Formula, Symmetry, Functional, Result
orthorhombic RbInH2, #62, DFT-r2SCAN, mean net atomic charge of Rb from Bader analysis 0.80 e; mean net atomic charge of In from Bader analysis 0.23 e; mean net atomic charge of H from Bader analysis -0.52 e
M-YbTaO4, -, DFT-r2SCAN, mean net atomic charge of Yb from Bader analysis 2.23 e; mean net atomic charge of Ta from Bader analysis 2.96 e; mean net atomic charge of O from Bader analysis -1.30 e
Pd2PtSn2, Cmc21, DFT-r2SCAN, mean net atomic charge of Pd from Bader analysis -0.40 e; mean net atomic charge of Pt from Bader analysis -0.81 e; mean net atomic charge of Sn from Bader analysis 0.80 e
orthorhombic Nb3O8, #51, DFT-r2SCAN, mean net atomic charge of Nb from Bader analysis 2.93 e; mean net atomic charge of O from Bader analysis -1.10 e
monoclinic ScHfCo, #12, DFT-r2SCAN, mean net atomic charge of Sc from Bader analysis 1.36 e; mean net atomic charge of Hf from Bader analysis 0.52 e; mean net atomic charge of Co from Bader analysis -1.88 e
cubic SrY6Te8, #225, r2SCAN+rVV10, mean net atomic charge of Sr from Bader analysis 1.39 e; mean net atomic charge of Y from Bader analysis 1.71 e; mean net atomic charge of Te from Bader analysis -1.46 e
trigonal AlPaTiO6, #163, DFT-r2SCAN, mean net atomic charge of Al from Bader analysis 2.59 e; mean net atomic charge of Pa from Bader analysis 3.09 e; mean net atomic charge of Ti from Bader analysis 2.36 e; mean net atomic charge of O from Bader analysis -1.34 e
orthorhombic MgMnPt2, #65, DFT-r2SCAN, mean net atomic charge of Mg from Bader analysis 1.63 e; mean net atomic charge of Mn from Bader analysis 0.94 e; mean net atomic charge of Pt from Bader analysis -1.28 e
ZnIn2Po4, I-4, r2SCAN+rVV10, mean net atomic charge of Zn from Bader analysis 0.43 e; mean net atomic charge of In from Bader analysis 0.62 e; mean net atomic charge of Po from Bader analysis -0.42 e
Sc4TeSe3, Pmmm, DFT-r2SCAN, mean net atomic charge of Sc from Bader analysis 1.55 e; mean net atomic charge of Te from Bader analysis -1.43 e; mean net atomic charge of Se from Bader analysis -1.59 e
orthorhombic Y5Al2Bi2, #64, r2SCAN+rVV10, mean net atomic charge of Y from Bader analysis 1.51 e; mean net atomic charge of Al from Bader analysis -1.98 e; mean net atomic charge of Bi from Bader analysis -1.81 e
orthorhombic ordered Hg0.25Zn0.75Se, #31, r2SCAN+rVV10, mean net atomic charge of Hg from Bader analysis 0.44 e; mean net atomic charge of Zn from Bader analysis 0.83 e; mean net atomic charge of Se from Bader analysis -0.73 e
rhombohedral KNa2PuBr6, #146, r2SCAN+U, mean net atomic charge of K from Bader analysis 0.86 e; mean net atomic charge of Na from Bader analysis 0.88 e; mean net atomic charge of Pu from Bader analysis 1.97 e; mean net atomic charge of Br from Bader analysis -0.76 e
HfPd8Sn2, C2/m, DFT-r2SCAN, mean net atomic charge of Hf from Bader analysis 1.86 e; mean net atomic charge of Pd from Bader analysis -0.42 e; mean net atomic charge of Sn from Bader analysis 0.76 e
orthorhombic AgSbO(SeO3)2, #63, r2SCAN+rVV10, mean net atomic charge of Ag from Bader analysis 0.75 e; mean net atomic charge of Sb from Bader analysis 3.16 e; mean net atomic charge of Se from Bader analysis 2.15 e; mean net atomic charge of O from Bader analysis -1.17 e
Ba3Au2Al9, Immm, DFT-r2SCAN, mean net atomic charge of Ba from Bader analysis 1.12 e; mean net atomic charge of Au from Bader analysis -3.06 e; mean net atomic charge of Al from Bader analysis 0.31 e